[optB86b-vdW] trigonal MgHg2Se3 in No. 156: net magnetic moment μ = 0.0 μ_B/atom
[r2SCAN] Lu2Rh3Cd in P4/mmm: net magnetic moment μ = 0.0 μ_B/atom
[r2SCAN] monoclinic KLaGeS4 in No. 4: net magnetic moment μ = 0.0 μ_B/atom
[PBEsol] Li6PtSi2 in P3m1: net magnetic moment μ = 0.0 μ_B/atom
[r2SCAN] orthorhombic LaNi4Al in No. 65: net magnetic moment μ = 0.0 μ_B/atom
[r2SCAN+rVV10] tetragonal Na2PdH4 in No. 139: net magnetic moment μ = 0.0 μ_B/atom
[rev-vdW-DF2] rhombohedral NH4GeI3 in No. 160: net magnetic moment μ = 0.0 μ_B/atom
[r2SCAN+rVV10] ScVO4 in P2/c: net magnetic moment μ = 0.0 μ_B/atom
[HSE06+D3] rhombohedral SbPoI in No. 160: net magnetic moment μ = 0.0 μ_B/atom
[r2SCAN+rVV10] orthorhombic BSeCl in No. 38: net magnetic moment μ = 0.0 μ_B/atom
[r2SCAN] tetragonal Y2CoGa8 in No. 123: net magnetic moment μ = 0.0 μ_B/atom
[r2SCAN+D4] LiSi2As3 in Cc: net magnetic moment μ = 0.0 μ_B/atom
[r2SCAN] cubic ScTi3C4 in No. 221: net magnetic moment μ = 0.0 μ_B/atom
[r2SCAN] cubic Ca4Sb3 in No. 220: net magnetic moment μ = 0.0 μ_B/atom
[r2SCAN] trigonal Ge3Te2Se in No. 156: net magnetic moment μ = 0.0 μ_B/atom
[r2SCAN] rhombohedral LiMgPdAl in No. 166: net magnetic moment μ = 0.0 μ_B/atom